First-principles data

Calculations on the reaction [C6H5O3P]H* + MoCl5 → [C6H5O3P]MoCl4* + HCl at a full inhibitor layer of phenylphosphonic acid (bound by PhPO3H2 + OH* → PC6H6O3* + H2O; 3.6 per nm²) on a-Al2O3 slab with 7.2 surface OH per nm² (1.11 nm² supercell) with r2SCAN+rVV10 (remark: one patch of a glass that a learned potential made; the slab has a lower form) yield a reacting H-Cl distance at the transition state of 1.42 Å, a reacting Mo-O distance at the transition state of 2.08 Å, a reacting O-H distance at the transition state of 1.42 Å and a reacting Mo-Cl distance at the transition state of 2.53 Å.
Calculations on the reaction O-H* + HfCl4 → O-HfCl3* + HCl at a full inhibitor layer of aniline (bound by aniline + OH* → C6H6N* + H2O; 4.6 per nm²), less one molecule per cell, on OH-terminated monoclinic HfO2(-111) (2.3 terminal and 2.3 bridging OH nm⁻²) (1.31 nm² supercell) with r2SCAN+rVV10 yield a reacting H-Cl distance at the transition state of 1.33 Å, a reacting Hf-O distance at the transition state (shorter of two) of 2.12 Å, a reacting Hf-O distance at the transition state (longer of two) of 2.15 Å, a reacting O-H distance at the transition state of 1.77 Å and a reacting Hf-Cl distance at the transition state of 2.68 Å.